Simulation summary

Task: estimate the HSE06 hybrid DFT result for a defect pair of the vacancy and a substitutional zinc impurity in diamond cubic Si (Fd3̄m) (most stable configuration of each charge state).
Answer: change in defect formation energy at -1.5% volumetric strain under hydrostatic deformation, charge state 0 -231 meV, change in defect formation energy at +1.5% volumetric strain under hydrostatic deformation, charge state 0 204 meV, ΔEf at -2% biaxial strain in the (001) plane, lowest-energy defect orientation, q = 0 -444 meV, ΔEf at +2% biaxial strain in the (001) plane, lowest-energy defect orientation, q = 0 286 meV, ΔE_form (-1% strain, uniaxial stress ∥ [110], q = 0, most stable orientation) -132 meV and ΔE_form (+1% strain, uniaxial stress ∥ [110], q = 0, most stable orientation) 35 meV

Task: estimate the HSE06 hybrid DFT result for a defect pair of a vacant arsenic site and carbon replacing arsenic in zinc-blende AlAs (F4̄3m) (most stable configuration of each charge state) (remark: not checked against measurements).
Answer: change in defect formation energy at -1.5% volumetric strain under hydrostatic deformation, charge state +2, Fermi level at the VBM -92 meV, change in defect formation energy at +1.5% volumetric strain under hydrostatic deformation, charge state +2, Fermi level at the VBM 82 meV, formation energy relative to the unstrained crystal at -2% biaxial strain in the (001) plane, most stable orientation, defect charge +2, Fermi energy at the valence band edge -66 meV, formation energy relative to the unstrained crystal at +2% biaxial strain in the (001) plane, most stable orientation, defect charge +2, Fermi energy at the valence band edge 259 meV, strain-induced shift in formation energy for the lowest-energy defect orientation, uniaxial stress along [110], -1% strain, q = +2, EF = E_VBM 77 meV and strain-induced shift in formation energy for the lowest-energy defect orientation, uniaxial stress along [110], +1% strain, q = +2, EF = E_VBM 46 meV

Q: What does HSE06 hybrid DFT give for carbon replacing arsenic in cubic BAs (F4̄3m) (most stable configuration of each charge state) (remark: not checked against measurements)?
A: The change in defect formation energy at -1.5% volumetric strain under hydrostatic deformation, charge state -1, Fermi level at the VBM is -237 meV, the change in defect formation energy at +1.5% volumetric strain under hydrostatic deformation, charge state -1, Fermi level at the VBM is 228 meV, the E_form(ε_biax = -2%) − E_form(ε_biax = 0), (001) plane, q = -1, EF = EV is -601 meV, the E_form(ε_biax = +2%) − E_form(ε_biax = 0), (001) plane, q = -1, EF = EV is 257 meV, the formation energy relative to the unstrained crystal at -1% strain under [110] uniaxial stress, charge -1, Fermi energy at the valence band edge is -189 meV and the formation energy relative to the unstrained crystal at +1% strain under [110] uniaxial stress, charge -1, Fermi energy at the valence band edge is 65 meV.

Q: What does HSE06 hybrid DFT give for a defect pair of an interstitial hydrogen atom and a vacant oxygen site in InGaZnO₄ (P2/m) (ordered cation sublattice, most stable configuration taken separately for each charge state) (remark: not checked against measurements)?
A: The change in defect formation energy at -1.5% volumetric strain under hydrostatic deformation, charge state +1, Fermi level at the VBM is 4 meV, the change in defect formation energy at +1.5% volumetric strain under hydrostatic deformation, charge state +1, Fermi level at the VBM is -9 meV, the E_form(ε_biax = -2%) − E_form(ε_biax = 0), (001) plane, q = +1, EF = EV is -159 meV, the E_form(ε_biax = +2%) − E_form(ε_biax = 0), (001) plane, q = +1, EF = EV is 122 meV, the formation energy relative to the unstrained crystal at -1% strain under [100] uniaxial stress, charge +1, Fermi energy at the valence band edge is -8 meV and the formation energy relative to the unstrained crystal at +1% strain under [100] uniaxial stress, charge +1, Fermi energy at the valence band edge is 5 meV.

Q: What does HSE06 hybrid DFT give for gold replacing aluminum in alpha-Al₂O₃ (R3̄c) (most stable configuration of each charge state) (remark: the supercell may bias an open shell's anisotropy; not checked against measurements)?
A: The change in defect formation energy at -1.5% volumetric strain under hydrostatic deformation, charge state 0 is 268 meV, the change in defect formation energy at +1.5% volumetric strain under hydrostatic deformation, charge state 0 is -259 meV, the formation enthalpy change of the defect in charge state 0 with -2% equibiaxial strain in the (001) plane is 588 meV, the formation enthalpy change of the defect in charge state 0 with +2% equibiaxial strain in the (001) plane is -574 meV, the ΔE_form (-1% strain, uniaxial stress ∥ [100], q = 0, most stable orientation) is 102 meV and the ΔE_form (+1% strain, uniaxial stress ∥ [100], q = 0, most stable orientation) is -102 meV.

Q: What does HSE06 hybrid DFT give for a defect pair of an interstitial hydrogen atom and phosphorus replacing silicon in hafnon (HfSiO₄) (most stable configuration of each charge state) (remark: not checked against measurements)?
A: The change in defect formation energy at -1.5% volumetric strain under hydrostatic deformation, charge state 0 is -1 meV, the change in defect formation energy at +1.5% volumetric strain under hydrostatic deformation, charge state 0 is -3 meV, the formation enthalpy change of the defect in charge state 0 with -2% equibiaxial strain in the (001) plane is -46 meV, the formation enthalpy change of the defect in charge state 0 with +2% equibiaxial strain in the (001) plane is 8 meV, the ΔE_form (-1% strain, uniaxial stress ∥ [100], q = 0, most stable orientation) is -20 meV and the ΔE_form (+1% strain, uniaxial stress ∥ [100], q = 0, most stable orientation) is -4 meV.

Q: What does HSE06 hybrid DFT give for F on O's site in cubic Sc2O3 (Ia-3) (in its lowest form at each charge) (remark: not checked against measurements)?
A: The change in defect formation energy at -1.5% volumetric strain under hydrostatic deformation, charge state -1, Fermi level at the VBM is 122 meV, the change in defect formation energy at +1.5% volumetric strain under hydrostatic deformation, charge state -1, Fermi level at the VBM is -125 meV, the formation energy relative to the unstrained crystal at -2% biaxial strain in the (001) plane, most stable orientation, defect charge -1, Fermi energy at the valence band edge is 97 meV, the formation energy relative to the unstrained crystal at +2% biaxial strain in the (001) plane, most stable orientation, defect charge -1, Fermi energy at the valence band edge is -300 meV, the strain-induced shift in formation energy for the lowest-energy defect orientation, uniaxial stress along [110], -1% strain, q = -1, EF = E_VBM is -4 meV and the strain-induced shift in formation energy for the lowest-energy defect orientation, uniaxial stress along [110], +1% strain, q = -1, EF = E_VBM is -74 meV.

Q: What does HSE06 hybrid DFT give for an interstitial hydrogen atom in wurtzite AlN (P6₃mc) (most stable configuration of each charge state) (remark: not checked against measurements)?
A: The change in defect formation energy at -1.5% volumetric strain under hydrostatic deformation, charge state +1, Fermi level at the VBM is 108 meV, the change in defect formation energy at +1.5% volumetric strain under hydrostatic deformation, charge state +1, Fermi level at the VBM is -106 meV, the E_form(ε_biax = -2%) − E_form(ε_biax = 0), (001) plane, q = +1, EF = EV is 14 meV, the E_form(ε_biax = +2%) − E_form(ε_biax = 0), (001) plane, q = +1, EF = EV is 10 meV, the formation energy relative to the unstrained crystal at -1% strain under [100] uniaxial stress, charge +1, Fermi energy at the valence band edge is -4 meV and the formation energy relative to the unstrained crystal at +1% strain under [100] uniaxial stress, charge +1, Fermi energy at the valence band edge is 2 meV.

Q: What does GGA-PBEsol give for Co on Ta's site in Ta (Im-3m) (remark: this method missed its lab check)?
A: The ΔE^f (hydrostatic, ΔV/V0 = -1.5%) is -152 meV, the ΔE^f (hydrostatic, ΔV/V0 = +1.5%) is 146 meV, the formation energy relative to the unstrained crystal at -2% biaxial strain in the (110) plane is -223 meV, the formation energy relative to the unstrained crystal at +2% biaxial strain in the (110) plane is 155 meV, the formation energy change ΔE_form (uniaxial stress ∥ [100], -1% strain) is -28 meV and the formation energy change ΔE_form (uniaxial stress ∥ [100], +1% strain) is 25 meV.

Task: estimate the GGA-PBEsol result for Mg on Co's site in fluorite-type CoSi2 (Fm-3m) (remark: not checked against measurements).
Answer: ΔE^f (hydrostatic, ΔV/V0 = -1.5%) 266 meV, ΔE^f (hydrostatic, ΔV/V0 = +1.5%) -266 meV, formation energy relative to the unstrained crystal at -2% biaxial strain in the (001) plane 132 meV, formation energy relative to the unstrained crystal at +2% biaxial strain in the (001) plane -412 meV, formation energy change ΔE_form (uniaxial stress ∥ [100], -1% strain) 28 meV and formation energy change ΔE_form (uniaxial stress ∥ [100], +1% strain) -58 meV

Task: estimate the HSE06 hybrid DFT result for an interstitial silver atom in α-quartz SiO₂ (P3₂21) (most stable configuration of each charge state) (remark: a doubtful state; not checked against measurements).
Answer: change in defect formation energy at -1.5% volumetric strain under hydrostatic deformation, charge state -1, Fermi level at the VBM 152 meV, change in defect formation energy at +1.5% volumetric strain under hydrostatic deformation, charge state -1, Fermi level at the VBM -156 meV, E_form(ε_biax = -2%) − E_form(ε_biax = 0), (001) plane, q = -1, EF = EV 383 meV, strain-induced shift in formation energy for the lowest-energy defect orientation, uniaxial stress along [100], -1% strain, q = -1, EF = E_VBM 38 meV and strain-induced shift in formation energy for the lowest-energy defect orientation, uniaxial stress along [100], +1% strain, q = -1, EF = E_VBM -143 meV

Q: What does GGA-PBEsol give for palladium replacing scandium in L12 Al₃Sc (Pm3̄m) (remark: not checked against measurements)?
A: The ΔE^f (hydrostatic, ΔV/V0 = -1.5%) is -12 meV, the ΔE^f (hydrostatic, ΔV/V0 = +1.5%) is 8 meV, the formation energy relative to the unstrained crystal at -2% biaxial strain in the (001) plane, most stable orientation is -106 meV, the formation energy relative to the unstrained crystal at +2% biaxial strain in the (001) plane, most stable orientation is -43 meV, the ΔE_form (-1% strain, uniaxial stress ∥ [100], most stable orientation) is -20 meV and the ΔE_form (+1% strain, uniaxial stress ∥ [100], most stable orientation) is -26 meV.

Task: estimate the HSE06 hybrid DFT result for manganese replacing silicon in beta-Si₃N₄ (most stable configuration of each charge state) (remark: the supercell may bias an open shell's anisotropy; not checked against measurements).
Answer: change in defect formation energy at -1.5% volumetric strain under hydrostatic deformation, charge state -2, Fermi level at the VBM 284 meV, change in defect formation energy at +1.5% volumetric strain under hydrostatic deformation, charge state -2, Fermi level at the VBM -284 meV, E_form(ε_biax = -2%) − E_form(ε_biax = 0), (001) plane, q = -2, EF = EV 476 meV, E_form(ε_biax = +2%) − E_form(ε_biax = 0), (001) plane, q = -2, EF = EV -551 meV, strain-induced shift in formation energy for the lowest-energy defect orientation, uniaxial stress along [100], -1% strain, q = -2, EF = E_VBM 16 meV and strain-induced shift in formation energy for the lowest-energy defect orientation, uniaxial stress along [100], +1% strain, q = -2, EF = E_VBM -118 meV

Task: estimate the HSE06 hybrid DFT result for an interstitial hydrogen atom in cubic diamond (C) (most stable configuration of each charge state).
Answer: change in defect formation energy at -1.5% volumetric strain under hydrostatic deformation, charge state -1, Fermi level at the VBM 237 meV, change in defect formation energy at +1.5% volumetric strain under hydrostatic deformation, charge state -1, Fermi level at the VBM -233 meV, formation energy relative to the unstrained crystal at -2% biaxial strain in the (001) plane, most stable orientation, defect charge -1, Fermi energy at the valence band edge 394 meV, formation energy relative to the unstrained crystal at +2% biaxial strain in the (001) plane, most stable orientation, defect charge -1, Fermi energy at the valence band edge -818 meV, strain-induced shift in formation energy for the lowest-energy defect orientation, uniaxial stress along [110], -1% strain, q = -1, EF = E_VBM -50 meV and strain-induced shift in formation energy for the lowest-energy defect orientation, uniaxial stress along [110], +1% strain, q = -1, EF = E_VBM -338 meV

Task: estimate the HSE06 hybrid DFT result for a defect pair of an oxygen self-interstitial and titanium replacing indium in cubic In₂O₃ (most stable configuration of each charge state) (remark: not checked against measurements).
Answer: change in defect formation energy at -1.5% volumetric strain under hydrostatic deformation, charge state +1, Fermi level at the VBM -8 meV, change in defect formation energy at +1.5% volumetric strain under hydrostatic deformation, charge state +1, Fermi level at the VBM 8 meV, formation energy relative to the unstrained crystal at -2% biaxial strain in the (001) plane, most stable orientation, defect charge +1, Fermi energy at the valence band edge -28 meV, formation energy relative to the unstrained crystal at +2% biaxial strain in the (001) plane, most stable orientation, defect charge +1, Fermi energy at the valence band edge 3 meV, strain-induced shift in formation energy for the lowest-energy defect orientation, uniaxial stress along [110], -1% strain, q = +1, EF = E_VBM -15 meV and strain-induced shift in formation energy for the lowest-energy defect orientation, uniaxial stress along [110], +1% strain, q = +1, EF = E_VBM -15 meV

Q: What does HSE06 hybrid DFT give for a defect pair of an interstitial hydrogen atom and oxygen replacing phosphorus in zinc-blende InP (most stable configuration of each charge state)?
A: The change in defect formation energy at -1.5% volumetric strain under hydrostatic deformation, charge state +2, Fermi level at the VBM is 80 meV, the change in defect formation energy at +1.5% volumetric strain under hydrostatic deformation, charge state +2, Fermi level at the VBM is -86 meV, the formation energy relative to the unstrained crystal at -2% biaxial strain in the (001) plane, most stable orientation, defect charge +2, Fermi energy at the valence band edge is 153 meV, the formation energy relative to the unstrained crystal at +2% biaxial strain in the (001) plane, most stable orientation, defect charge +2, Fermi energy at the valence band edge is 91 meV, the strain-induced shift in formation energy for the lowest-energy defect orientation, uniaxial stress along [110], -1% strain, q = +2, EF = E_VBM is 85 meV and the strain-induced shift in formation energy for the lowest-energy defect orientation, uniaxial stress along [110], +1% strain, q = +2, EF = E_VBM is 23 meV.